A phosphorus–gallium divacancy in zinc-blende GaP [F-43m] (charge -3, spin 1/2, about Cs symmetry, nucleus: P with 4 Ga at 2.36 to 2.37 Å, 6.03 Å from the atom with the most spin, mean of 2 alike) was studied in PBEsol on HSE06 geometries (remark: the isotropic part lacks core polarization; in a test radical the isotropic part was over 25% off the all-electron value), where its A_iso(³¹P) equals 75.9 MHz and its ³¹P anisotropic hyperfine coupling constant b (A∥ = a + 2b) equals 4.54 MHz. Within HSE06, a vacancy of P in zinc-blende InP [F-43m] (charge 0, spin 1/2, about D2d symmetry, nucleus: P with 4 In at 2.56 Å, 6.54 Å from the atom with the most spin, mean of 8 alike) (remark: this charge is never the stable one; a mean over unlike nuclei or directions; the isotropic part lacks core polarization) is found to have an A_iso(³¹P) of 16.9 MHz and a ³¹P anisotropic hyperfine coupling constant b (A∥ = a + 2b) of 2.15 MHz.